DFT results

Formula & Case & Theory & Remark & Result \\
\hline
interstitial H2O (molecular or as 2 OH) in amorphous InGaZnO4 quenched at 3 K/ps & - & HSE06 & a learned potential made the glass; not checked against measurements, and a related check on crystals missed & standard deviation over sites beside voids of the energy as two hydroxyls less that as the whole molecule 0.44 eV \\
amorphous SiO2 with 4.1 OH per nm² & reaction O-H* + Hf(NMe2)4 → O-Hf(NMe2)3* + HNMe2 (Hf(NMe2)4 = tetrakis(dimethylamido)hafnium) at a full inhibitor layer of 1,2,4-triazole (bound by triazole + OH* → C2H2N3* + H2O; 3.4 per nm²), less one molecule per cell,, 1.45 nm² cell & optB88-vdW//r²SCAN+rVV10 & not checked against measurements; one patch of a glass that a learned potential made; the slab has a lower form & energy of the adsorbed products relative to the separated reactants -1.80 eV; overall reaction energy, separated reactants to separated products -1.37 eV \\